DFT results

Mg at the Si position (Mg<sub>Si</sub>) in silicon dioxide (SiO<sub>2</sub>) (I-42d) (1-in-16 replacement) was studied in DFT-r2SCAN, where its net spin moment of the cell equals 2 μB and its largest spin moment on one atom equals 0.369 μB.
In at the Mo position (In<sub>Mo</sub>) in molybdenum(VI) oxide-II (1-in-8 replacement) was studied in DFT-r2SCAN, where its net spin moment of the cell equals 3 μB and its largest spin moment on one atom equals 1.519 μB.
Within DFT-HSE06, V substituting for Zr in a sheet of ZrS2 (6.25% V) is found to have a net spin moment of the cell of 1 μB and a largest spin moment on one atom of 1.001 μB.
Within DFT-PBEsol, Cl at the O position (Cl<sub>O</sub>) in francium nickel oxide Fr<sub>2</sub>NiO<sub>2</sub> (I4/mmm) (1-in-10 replacement) is found to have a net spin moment of the cell of 9 μB and a largest spin moment on one atom of 1.187 μB.
As substituting for Se in GdCuOSe (P4/nmm) (1 in 8) was studied in DFT-r2SCAN (remark: doubtful), where its net spin moment of the cell equals 56.33 μB and its largest spin moment on one atom equals 6.913 μB.
Within rMGGAC, Cl at the Se position (Cl<sub>Se</sub>) (site 1 of 2) in Mo<sub>2</sub>SSe<sub>2</sub>Te (P3m1) (doped with 25% chlorine) is found to have a net spin moment of the cell of 1.02 μB and a largest spin moment on one atom of 0.911 μB.
A neutral Mn-on-Ca antisite (Mn<sub>Ca</sub>) in CaMn<sub>2</sub>NAs (Cmcm) (30 atoms/cell) was studied in DFT-r2SCAN, where its net spin moment of the cell equals 5 μB and its largest spin moment on one atom equals 4.101 μB.
Within MS-B86bl, a neutral vanadium-on-Fe antisite in vanadium chromium iron silicide VCrFeSi (F-43m) (32 atoms/cell) (remark: doubtful) is found to have a net spin moment of the cell of 5.01 μB.
Sr at the Na position (Sr<sub>Na</sub>) in cesium sodium cobalt fluoride Cs<sub>2</sub>NaCoF<sub>6</sub> (R-3m) (1-in-4 replacement) was studied in DFT-PBEsol, where its net spin moment of the cell equals 15 μB and its largest spin moment on one atom equals 3.049 μB.
Mo at the Ti position (Mo<sub>Ti</sub>) (site 2 of 2) in lanthanum titanium oxide La<sub>4</sub>Ti<sub>3</sub>O<sub>12</sub> (R-3) (1-in-6 replacement) was studied in DFT-PBEsol, where its net spin moment of the cell equals 2 μB.
A neutral Ge vacancy (V<sub>Ge</sub>) (site 1 of 2) in Ge<sub>2</sub>Si<sub>5</sub> (I-4m2) (70 atoms/cell) was studied in DFT-r2SCAN, where its net spin moment of the cell equals 0.000 μB and its largest spin moment on one atom equals 0.000 μB.
Ni at the Si position (Ni<sub>Si</sub>) in tetragonal silicon disulfide (1-in-8 replacement) was studied in DFT-r2SCAN, where its net spin moment of the cell equals 2 μB and its largest spin moment on one atom equals 0.967 μB.
Within DFT-r2SCAN, Co at the Pt position (Co<sub>Pt</sub>) (next to 12 Pt) in intermetallic Pt<sub>7</sub>Cu (Fm-3m) (1-in-28 replacement) (remark: doubtful) is found to have a net spin moment of the cell of 3.883 μB.
Vanadium at the Ge position in rhombohedral germanium monotelluride (1-in-16 replacement) was studied in SCAN, where its net spin moment of the cell equals 3 μB and its largest spin moment on one atom equals 2.509 μB.
Within PBEsol+SOC, N at the O position (N<sub>O</sub>) (site 4 of 6) in cadmium zinc oxide CdZn<sub>2</sub>O<sub>3</sub> (Pm) (doped with 8.33% nitrogen) is found to have a net spin moment of the cell of 0.997 μB, a largest spin moment on one atom of 0.407 μB and a largest orbital moment on one atom, in size of 0.007 μB.
Within DFT-PBEsol, Ru substituting for Nb in KNbO3 (Amm2) (1 in 8) is found to have a net spin moment of the cell of 3 μB and a largest spin moment on one atom of 1.420 μB.
A neutral F vacancy (site 1 of 3) in MgB2F8 (C2/m) (33-atom cell) was studied in r2SCAN+D4, where its net spin moment of the cell equals 1 μB and its largest spin moment on one atom equals 0.144 μB.
A neutral Te-on-Cd antisite (Te<sub>Cd</sub>) (site 3 of 4) in ordered CdSe<sub>0.75</sub>Te<sub>0.25</sub> (Pm) (32 atoms/cell) was studied in DFT-r2SCAN, where its net spin moment of the cell equals 2 μB and its largest spin moment on one atom equals 0.625 μB.
Mn at the Mo position (Mn<sub>Mo</sub>) (site 4 of 4) in molybdenum ruthenium nitride Mo<sub>3</sub>RuN<sub>4</sub> (P-6m2) (doped with 5.56% manganese) was studied in DFT-PBEsol (remark: doubtful), where its net spin moment of the cell equals 2.673 μB.
Within DFT-r2SCAN, Al substituting for Te in BaH2TeO2F4 (Pmn21) (1 in 4) is found to have a net spin moment of the cell of 1 μB and a largest spin moment on one atom of 0.173 μB.
A neutral Zn vacancy (site 2 of 2) in Mg3Cd3Zn2S8 (P-4) (32-atom cell) was studied in MS2, where its net spin moment of the cell equals 2 μB and its largest spin moment on one atom equals 0.299 μB.
A neutral Cu vacancy (V<sub>Cu</sub>) in Cu<sub>2</sub>MnSiSe<sub>4</sub> (I-42m) (32 atoms/cell) was studied in DFT-PBEsol, where its net spin moment of the cell equals 19 μB and its largest spin moment on one atom equals 4.135 μB.
Within DFT-r2SCAN, Te at the S position (Te<sub>S</sub>) in Na<sub>5</sub>Co<sub>2</sub>S<sub>4</sub>Br (Imm2) (1-in-12 replacement) is found to have a net spin moment of the cell of 0.000 μB and a largest spin moment on one atom of 2.317 μB.
Within vdW-DF2, As at the Te position (As<sub>Te</sub>) (next to 4 Hg) in magnesium mercury zinc telluride Mg<sub>3</sub>Hg<sub>2</sub>ZnTe<sub>6</sub> (P3m1) (1-in-18 replacement) (remark: doubtful) is found to have a net spin moment of the cell of 0.333 μB and a largest spin moment on one atom of 0.058 μB.